PBEsol against the same mixture relaxed again gives CaTaN2 (calcium tantalum nitride) [R-3m] (compare: mixture) an energy above the competing phase assemblage at the GGA-PBEsol level of -46 meV/atom. PBEsol against the same mixture relaxed again predicts that Ti11B24As [R-3m] (compare: mixture) has an energy above the competing phase assemblage at the GGA-PBEsol level of 122 meV/atom. PBEsol against the same mixture relaxed again gives Fe2CuGe2 (iron copper germanide) [Pmma] (compare: mixture) an energy above the competing phase assemblage at the GGA-PBEsol level of -97 meV/atom. PBEsol against the same mixture relaxed again gives MoRhP (molybdenum rhodium phosphide) [Pnma] (compare: mixture) an energy above the competing phase assemblage at the GGA-PBEsol level of -21 meV/atom. PBEsol against the same mixture relaxed again predicts that Ta2CuGa3 [P63/mmc] (compare: mixture) has an energy above the competing phase assemblage at the GGA-PBEsol level of -17 meV/atom.